Calculated properties

We ran DFT (r2SCAN) on Ni7ZrHf3Ge6 (R-3m, #166) (remark: doubtful: it includes the strain energy of another functional's geometry) and found that its ΔE_mix vs. Im-3m Hf4Ni7Ge6 and Im-3m Zr4Ni7Ge6 is -1.098 meV/atom.